Computed values

## cleavage of fluorine from surface-bound CF3C(O)CC(CF)O, with CC(O)CC(CF3)O and F both staying adsorbed, on θ-CuAl2(001) terminated by aluminum
rev-vdW-DF2 results
carbon-fluorine distance in the activated complex (bond being broken): 2.05 Å
TS imaginary mode frequency with a frozen slab (absolute value): 189 cm⁻¹
Bader charge on the adsorbate in the transition state (net): -3.54 e
ZPE correction to E_a,fwd: -0.04 eV

## β-Si3N4(0001) terminated with 6.0 NH2 and 6.0 NH groups per nm², reaction N-H* + Si(nPr)(OMe)3 → N-Si(nPr)(OMe)2* + MeOH (first ligand exchange), 1.50 nm² simulation cell
rev-vdW-DF2//r2SCAN+rVV10 results
remark: not checked against measurements
E_ads before reaction (negative = bound): -0.69 eV
reaction energy from separated reactants to separated products: 0.01 eV
overall reaction energy at the best site found, separated reactants to separated products: -0.08 eV
energy of the adsorbed products relative to the separated reactants, before desorption: -0.44 eV
desorption energy of the gaseous product: 0.45 eV

## the reaction Ru(C6H6)(chd)* + O* → Ru(chd)* + cyclo[CH(O)CHCHCHCHCH]* on Ru(10-15), chd: 1,3-cyclohexadiene
harmonic transition-state theory on rev-vdW-DF2 results
remark: this method missed its lab check on barriers; an earlier saddle may be higher
log10 k_fwd (s⁻¹ per site, unit coverages) at 200 °C: -11.4
log10 k_fwd (s⁻¹ per site, unit coverages) at 300 °C: -7.1
log10 k_fwd (s⁻¹ per site, unit coverages) at 400 °C: -4.1
common logarithm of the rate constant of the back reaction in s⁻¹ per site, at 300 °C and unit coverages: -11.2

## amorphous InGaZnO4 (cooled at 270 K/ps), O atom (bonded to 2 In and 1 Ga; 3.17 Å from the defect) at an O vacancy holding one H (charge +1; as H on metal; the missing O was bonded to 2 In and 2 Zn; nearest metals In at 1.9 Å, In at 2.4 Å, Zn at 2.8 Å, Zn at 2.8 Å and Zn at 3.0 Å)
LAK on r2SCAN geometries results
remark: such values missed their lab check; a learned potential made the glass
C_Q (e²qQ/h) of ¹⁷O: 5.43 MHz

## gas-phase reaction CH3I → CH3 + I
a collision-limit estimate on r2SCAN-D4//PBE0-D3(BJ) with Lindemann falloff results
remark: not checked against measurements
log10 of the upper-bound first-order rate constant (s⁻¹) at 300 °C under 100 Pa of N2: -7.9

## wurtzite GaN doped with 8.33% Lu on the cation sites, (0001) film, -2% epitaxial strain, one Ga44Lu4N48 SQS supercell
GGA-PBEsol results
remark: the same calculation in r2SCAN+rVV10 missed its lab check
in-plane optical dielectric constant (perpendicular to c): 5.87
high-frequency relative permittivity ε_∞ along c: 6.19

## dissociation of SnClI3 into SnClI2 and I in the gas phase
PBE0-D3(BJ)//ωB97X-D3(BJ) results
remark: not checked against measurements
bond dissociation energy D_0: 2.30 eV

## GaN, Ti interstitial migration, path: the lowest for long-range travel within one plane, charge +3
HSE results
remark: not checked against measurements
migration barrier: 2.01 eV
pressure derivative of the migration barrier, dE_m/dP: 3.8 Å3

## Al(CH3CH(CH2)CH3)F2(ad) → AlF2(ad) + CH3CH(CH2)CH3(ad) on γ-TiAl(110) (Al termination)
harmonic transition-state theory on optB88-vdW//rev-vdW-DF2 results
remark: the same calculation in rev-vdW-DF2 missed its lab check on barriers
log10 of the forward rate coefficient in s⁻¹ at 200 °C: 6.4
log10 of the forward rate coefficient in s⁻¹ at 300 °C: 7.5
log10 of the forward rate coefficient in s⁻¹ at 400 °C: 8.3
common logarithm of the rate constant of the back reaction in s⁻¹ per site, at 300 °C and unit coverages: 11.9
log₁₀ of the surface reaction probability per collision from the gas phase at 300 °C: 0.0

## aqueous [Cr(NH2OH)(H2O)5]³⁺ ion, octahedral, quartet, ligand bound by 1 O on N, protonated at amine N; ligand, in any protonation state: hydroxylamine
ωB97M-V/SMD//B3LYP-D4 with no outer waters results
Wiberg bond order from Cr to the ligand's O on N: 0.57
WBI_min(Cr–OH2): 0.30
WBI_max(Cr–OH₂): 0.35

## interstitial O at the Σ3 (112)[1-10] symmetric tilt grain boundary in fluorite CoSi2, areal solute density 0.96 atoms/nm²
r2SCAN + Landauer transport results
remark: this method missed its lab check on pure metals' clean boundaries; may not be converged
Δγ_GB (specific resistance change from the clean GB): 0.19 fΩ m²
area-specific resistance: 1.90 fΩ m²
mean electron reflectivity: 60.6 %
areal Landauer conductance: 0.3192 ×10¹⁵ S/m²

## Pca2_1 ZrO2 (101) slab in vacuum (8 cation layers), c as the polar axis, uptake of 1 NH3 per surface in a 37 Å² cell
r2SCAN+rVV10 results
remark: not checked against measurements; it may have no barrier to the lower form; only metastable
mean metal–ligand bond distance ⟨d⟩ in metal layer 7 numbered from the positive polar face: 2.129 Å
mean metal–ligand bond distance ⟨d⟩ in metal layer 8 numbered from the positive polar face: 2.102 Å

## Al impurity in a Σ3 [1-10](112) symmetric tilt boundary of FCC Cu, replacing Cu, 3.19 solute atoms per nm²
r2SCAN + Landauer transport results
remark: this method missed its lab check on pure metals' clean boundaries; may not be converged
Δγ_GB (specific resistance change from the clean GB): 0.073 fΩ m²
area-specific resistance: 0.178 fΩ m²
mean electron reflectivity: 16.7 %
areal Landauer conductance: 0.9389 ×10¹⁵ S/m²

## SiF adsorbed on Rh(211), periodic surface cell of 1.07 square nanometres
optB88-vdW//rev-vdW-DF2 results
remark: the surface itself rearranges
integral formation energy per adsorbate at 12.2 nm⁻² coverage, vs. HF(g), SiH4(g) and H2(g): -2.79 eV

## Si(SiH3)3-Br + H2O (aqueous Si-Br cleavage assisted by H3PO4, cluster model of halogen-etched Si), 3 extra explicit H2O, [etchant] = 1 M, associative pathway
LC-ωPBE-D3(BJ)/SMD//B3LYP-D4 results
remark: this method missed its lab check; no saddle was found, so a constrained structure stands in for it
Gibbs free energy of the first transition state (Si-O bond formation) relative to the separated reactants at 25 °C: 38.2 kJ mol⁻¹

## wurtzite-type AlN with lithium substituted on 16.7% and phosphorus on 16.7% of the cation sites, stress-free, Al32Li8P8N48 SQS supercell, one configuration
HSE results
remark: the same calculation in r2SCAN+rVV10 missed its lab check
electromechanical coupling coefficient k_t²: 9.4 %

## monoclinic (P21/c) HfO2 where Gd occupies 3.12% of the cation sites and F occupies 1.56% of the anion sites, stress-free, Hf31GdO63F SQS supercell, one configuration
r2SCAN+rVV10 results
lattice angle β: 99.2 °
cell volume normalized per cation site: 34.50 Å3

## gaseous MoH2Cl4, name: tetrachlorodihydridomolybdenum
PBE0-D3(BJ)//ωB97X-D3(BJ) results
remark: not checked against measurements; the neutral has a lower form
ionisation energy (vertical): 10.06 eV
ionization energy (adiabatic, cation in loosely held pieces): 7.19 eV
vertical electron affinity: 3.39 eV
adiabatic electron affinity (AEA) for forming the rearranged anion: 3.96 eV

## amorphous Ga-Zn oxide (Ga:Zn = 1:1), Ga atom (bonded to 5 O; to 4 O without the defect; 3.72 Å from the defect) at interstitial H (charge -1; as H on metal; nearest metals Zn at 1.6 Å, Ga at 2.2 Å, Ga at 2.4 Å, Ga at 2.9 Å and Ga at 3.0 Å)
r²SCAN results
remark: not checked against measurements; a learned potential made the glass; usually not the lowest form at this charge; without the cell's charged background, about 0.2 eV higher per unit of positive charge; with the core hole its sign may differ
initial-state Ga 1s core-level binding energy shift relative to the Ga average in the defect-free film: -0.22 eV
ΔE_B(Ga 1s, initial state) with respect to the same site in the defect-free cell: -0.14 eV

## amorphous In-Ga-Zn-O (In:Ga:Zn = 2:1:1), O atom (of a hydroxyl; neighbours In at 2.17 Å (which has 6 O), In at 2.25 Å (6 O), In at 2.29 Å (6 O); H at 0.967 Å; 0.97 Å from the defect) at interstitial H (charge +1; as a hydroxyl; nearest metals In at 2.7 Å, In at 2.7 Å, In at 2.8 Å, In at 3.2 Å and Ga at 3.4 Å)
r²SCAN results
remark: not checked against measurements; a learned potential made the glass; without the cell's charged background, about 0.2 eV higher per unit of positive charge; with the core hole its sign may differ
initial-state O 1s core-level binding energy shift relative to the O average in the defect-free film: 1.30 eV
ΔE_B(O 1s, initial state) with respect to the same site in the defect-free cell: 1.89 eV

## unsupported 6-cation-layer Hf0.5Zr0.5O2 (100) slab cleaved from the monoclinic P21/c phase, alternating planes of hafnium and zirconium, 2 by 1 cell, pristine surfaces
HSE06 on r2SCAN+rVV10 geometries results
remark: not checked against measurements
surface formation energy (mean of both faces): 1.71 J/m^2
energy above the bulk monoclinic (P21/c) polymorph: 489.4 meV per cation
absolute vacuum-level difference between the two surfaces: 0.00 eV

## gaseous PbCl2⁺, doublet, cation of: lead dichloride
ωB97X-D3(BJ) results
Hirshfeld charge of the lead atom: 0.95 e
q_Hirshfeld per Cl atom: 0.03 e
Hirshfeld spin density on Pb: -0.01
unpaired spin population on each chlorine from Hirshfeld analysis: 0.51

## Mo(110)–amorphous Al2O3–Mo(110) junction with O added at an areal density of 6.2 nm⁻², O atom (bonded to 2 Al at 1.69 to 1.72 Å with an angle of 141°; 2.5 Å from the defect's centre; 2.6 Å into the amorphous Al2O3 from the electrode's outer plane) at a Mo vacancy (0.3 Å outside the electrode's outer plane) in a stack
r2SCAN ΔSCF results
remark: atoms' shifts narrowly missed their lab check; one small model of the interface; the stack has a lower, rebuilt form
O 1s BE shift vs. the same atom without the defect: -0.73 eV

## amorphous In-Ga-Zn-O (In:Ga:Zn = 4:2:3), O atom (bonded to 1 In, 2 Ga and 1 Zn; 2.37 Å from the defect) at interstitial H (charge -1; as a hydroxyl; nearest metals Ga at 2.4 Å, Zn at 2.5 Å, Ga at 2.8 Å, Ga at 2.9 Å and In at 3.0 Å)
LAK on r2SCAN geometries results
remark: such values missed their lab check; a learned potential made the glass; it may ionize in a larger cell; metals trap two of the electrons, and in HSE06 such forms are almost never as stable as charge +1; includes a lasting rearrangement of the glass
C_Q (e²qQ/h) of ¹⁷O: -3.36 MHz